{"compound": "RbUOSe₂", "space_group": "P2₁/m", "method": "HSE06", "sizes of the largest moments within atomic spheres (U) [μB]": 0.82}